DFT results

Q: What does r2SCAN+rVV10 give for KTiNi5Te2 in P4/mmm?
A: The magnetic moment per atom is 0.00 μB/atom.

Q: What does PBEsol give for monoclinic nickel diphosphide in C2/c?
A: The magnetic moment per atom is 0.00 μB/atom.

Q: What does r2SCAN+rVV10 give for Zr4Si3Sb5 in P-4m2?
A: The magnetic moment per atom is 0.00 μB/atom.

Q: What does r2SCAN give for barite-type barium fluoroberyllate?
A: The magnetic moment per atom is 0.00 μB/atom.

Q: What does r2SCAN give for SrSnBi2 in P4/mmm?
A: The magnetic moment per atom is 0.00 μB/atom.

Task: estimate the r2SCAN result for HgB2Se4 in I-4.
Answer: magnetic moment per atom 0.00 μB/atom

Task: estimate the r2SCAN+rVV10 result for LaAcBr2 in P-3m1.
Answer: magnetic moment per atom 0.00 μB/atom

Task: estimate the r2SCAN result for Mo2Ni3Ga8 in I-43d.
Answer: magnetic moment per atom 0.00 μB/atom

Task: estimate the r2SCAN result for LiTiPd2 in I4/mmm.
Answer: magnetic moment per atom 0.00 μB/atom

Q: What does r2SCAN give for CsAlO2 in Fd-3m?
A: The magnetic moment per atom is 0.00 μB/atom.

Task: estimate the HSE06+D3 result for Bi2TeS2 in R3m.
Answer: magnetic moment per atom 0.00 μB/atom

Q: What does r2SCAN+rVV10 give for LaSeCl in Pnma?
A: The magnetic moment per atom is 0.00 μB/atom.